| compound | symmetry | theory | result |
|---|---|---|---|
| MoCrPt14 | P4/mmm | r2SCAN meta-GGA | lattice constant a 5.530 Å; lattice constant c 7.927 Å |
| MgB2F8 | C2/m | r2SCAN+D3(BJ) | lattice constant a 8.809 Å; lattice constant b 5.089 Å; lattice constant c 5.566 Å |